First-principles data

Crystal	Space group	Case	Method	Remark	Surface energy γ [J m-2]
Er6CoTe2(0 1 1) surface	No. 38	-	r2SCAN+rVV10	-	0.86
AgZn2GaSe4(1 0 2) surface	No. 121	-	r2SCAN	-	0.39
InAs2Te(1 1 1) surface	No. 123	-	r2SCAN+rVV10	perhaps lowered by a distortion	0.20
SrPtIn4(1 1 2) surface	No. 63	-	r2SCAN	-	0.73
Mg3NiRh2(1 0 0) surface	No. 65	-	r2SCAN	-	1.63
Zr6N(10-16) surface	No. 164	-	r2SCAN	-	1.91
Ta3Ga2N(2 1 0) surface	No. 213	-	r2SCAN	-	2.09
BiMnO3(1 0 1) surface	No. 62	-	r2SCAN	-	0.71
PrPdZn(11-20) surface	No. 189	-	r2SCAN	-	1.09
Hf4CuSi4(1 1 2) surface	No. 12	-	r2SCAN	-	1.87
Ag4Al3(1 1 0) surface	No. 71	-	r2SCAN	-	0.75
Y11Pd4Cd9(1 0 0) surface	No. 65	-	r2SCAN	-	1.22
MgZn3Se4	P-43m	(210) surface	r2SCAN+rVV10	-	0.73
KPbVO4(1 1 1) surface	No. 62	-	r2SCAN	-	0.39
LiPdCu(0001) surface	No. 156	-	r2SCAN	-	0.97
KCuTe(11-20) surface	No. 194	-	r2SCAN	-	0.38
SrCa3Cu	P21/m	(102) surface	r2SCAN	-	0.42
ReP3	Pnma	(301) surface	r2SCAN	-	1.48
Zr3ZnO(0 1 0) surface	No. 63	-	LDA	-	1.87
UFe4Al8	I4/mmm	(100) surface	r2SCAN	-	1.67
La2Al7(3 1 -1) surface	No. 12	-	r2SCAN	-	1.00
CaPtCu(1 1 2) surface	No. 62	-	r2SCAN+rVV10	-	1.30
Sc4Ni3Rh(1 1 1) surface	No. 47	nonmagnetic calculation	r2SCAN	-	1.60
ZrTa11Si24(0 0 1) surface	No. 5	-	r2SCAN	-	2.21
BaHfS3(1 0 0) surface	No. 62	-	r2SCAN+rVV10	-	0.79
UReB4(0 1 0) surface	No. 55	-	r2SCAN+rVV10	-	3.18
BeGeSb2(2 1 1) surface	No. 122	-	r2SCAN+rVV10	-	0.87
RhIr4(2 3 1) surface	No. 87	-	r2SCAN	-	2.79
VS3(1 0 2) surface	No. 11	-	r2SCAN+rVV10	may be polar	0.44
Cu2HfSn	P63/mmc	(11-20) surface	r2SCAN	-	1.41
NaMo3S3	P63/m	(10-10) surface	r2SCAN	-	0.16
pyrite-type MgTe2(2 0 1) surface	No. 205	-	r2SCAN+rVV10	-	0.56